[RPBE//r²SCAN+rVV10] (110) face of silicon with one hydrogen atom chemisorbed on every outermost atom, reaction Si-H* + Ti(NMe2)4 → Si-Ti(NMe2)3* + HNMe2 (ligand exchange on a hydrogen-ended surface), slab area 1.25 nm² per cell (remark: not checked against measurements): reaction energy from separated reactants to separated products = 0.97 eV
[RPBE//r²SCAN+rVV10] hydroxylated wurtzite ZnO(0001) with 5.6 bridging OH/nm², reaction OH* + N2H4 → NHNH2* + H2O (surface group's replacement), periodic surface cell, 1.08 nm² (remark: not checked against measurements; the polar slab has an unscreened field): overall reaction energy at the best site found, separated reactants to separated products = -0.20 eV
[RPBE//r²SCAN+rVV10] amorphous Si3N4 with 4.3 NH2 and 4.3 NH per nm², etch step (*N)3Si(NH2) + HF(g) → (*N)3SiF + NH3(g) (HF replacing NH2, with a neighbouring group of the surface as the proton's relay), at the Si that starts bonded to N at 1.73, N at 1.73, N at 1.79 and N at 1.79 Å, whose 1.73 Å bond breaks, 1.16 nm² cell (remark: not checked against measurements; its edge-sharing tetrahedra may be unusually reactive; one patch of a glass that a learned potential made; one site of one small amorphous model; the surface is metastable, as it has a lower form): reaction energy from separated reactants to separated products = -1.11 eV, reaction energy from separated reactants to adsorbed products = -1.09 eV, energy required to desorb the volatile reaction product = -0.02 eV
[optB88-vdW//rev-vdW-DF2] the reaction Ir(CH2CHCH2)(CH2CHCH)* → Ir(CH2CHCH2)* + CH2CHCH* on Al/Ir-terminated IrAl(110) precovered with 5.9 AlCl per nm², 1.02 nm² cell (remark: this method puts whole depositions too far uphill; the layer rearranges into a higher form than its reference, and a lower one may exist; an adsorbed state may be short-lived): ΔEr (each adsorbed species calculated separately) = -2.26 eV
[optB88-vdW//rev-vdW-DF2] CH2CH(a) → C2H2(a) + H(a) on Ti5Si3(0001)-Si/Ti (remark: not checked against measurements; the program warned about an electronic state): ΔEr (each adsorbed species calculated separately) = -1.90 eV
[r²SCAN+rVV10] hydroxylated monoclinic HfO2(-111), with 2.3 terminal OH, 2.3 bridging OH and 2.3 H2O per nm², reaction O-H* + MgCp2 → O-Mg(C5H5)* + CpH (first ligand exchange), 1.31 nm² cell (remark: not checked against measurements): reaction energy from separated reactants to separated products = -1.44 eV, reaction energy from separated reactants to adsorbed products, before desorption = -1.68 eV, E_des (product) = 0.24 eV
[r²SCAN+rVV10//rev-vdW-DF2] reaction Hf(cyclo[CCHCHCHCH])Cp(NH)Cl* → Hf(cyclo[CCHCHCHCH])Cp(NH)* + Cl* on Hf/N-terminated HfN(100) (remark: this method puts whole depositions too far uphill): ΔEr (each adsorbed species calculated separately) = -0.52 eV
[RPBE//r²SCAN+rVV10] clean (111)B surface of InAs with 2×2 reconstruction, reaction PH3(g) → PH2* + H* (dissociative adsorption) at two atoms of one trimer (bare As and bare As), periodic surface cell, 1.92 nm² (remark: not checked against measurements; other bonds change too): product energy referenced to the separated reactants = 1.54 eV
[rev-vdW-DF2] reaction C2H2* + O* → CHC* + OH* on the Rh(100) surface (remark: not checked against measurements): ΔEr (each adsorbed species calculated separately) = 0.07 eV
[rev-vdW-DF2] SiH3SiH2SiH2* → SiH2SiH2* + SiH3* on Co/Si-terminated CoSi2(110) (remark: not checked against measurements; a bond is so stretched that an adsorbate may be little more than its pieces): ΔEr (each adsorbed species calculated separately) = -0.92 eV
[rev-vdW-DF2] cyclo[CH(CH3)CH2CH2CH2CH2]* dissociation to cyclo[C(CH3)CH2CH2CH2CH2]* + H* over the Sc/Si-terminated (010) surface of ScSi (indexed with c < a < b) (remark: not checked against measurements): ΔEr (each adsorbed species calculated separately) = 0.05 eV
[RPBE//rev-vdW-DF2] elementary step CHOH* + * → HCO* + H* on NiAl(100) with Al termination (remark: not checked against measurements): ΔEr (each adsorbed species calculated separately) = -1.40 eV